{"formula": "half-Heusler HfPtSn (110) surface", "case": "slab: large", "xc": "the study of adsorption in HSE06 (starting from r2SCAN+rVV10's structures)", "adsorption energy E_ads of CO calculated with the HSE06 hybrid functional [eV]": -1.61}